Ba₂LuO₃F in P4/nmm by HSE06 -> me* 0.67 m0
GaB2P3 in P3m1 by LAK -> me* 0.35 m0
SrSnP₂O₈ in C2/m by WC -> me* 0.65 m0
Ag₂HgGeS₂TeSe in P1 by r2SCAN (remark: doubtful: the gap is so narrow that the bands may be inverted) -> me* 0.07 m0
LiAlSiSe₄ in I4̄ by HSE12 (remark: doubtful) -> me* 0.44 m0
NbIO₄F₂ in P1 by SCAN+rVV10 -> me* 1.04 m0
In₂AlGa₂P₄As in Cm by r2SCAN -> me* 0.12 m0
Hf₂SnSSe₅ in Cm by r2SCAN+D3(BJ) -> me* 0.43 m0